Simulation summary

ordered PtS0.5SeTe0.5 (space group P3m1) / r2SCAN+D3(BJ) / a-axis length: 3.772 angstrom / length of lattice vector c: 10.27 angstrom
Au2CuSn3 (space group P-3m1), silver dopant on a gold site (next to 2 Cu and 6 Sn), 25% Ag substitution / DFT (PBEsol) / a-axis length: 4.260 angstrom / length of lattice vector c: 16.08 angstrom / average nearest-neighbor distance at the 8-coordinate dopant site: 2.793 angstrom / ΔV_atom/V_atom: -0.098 %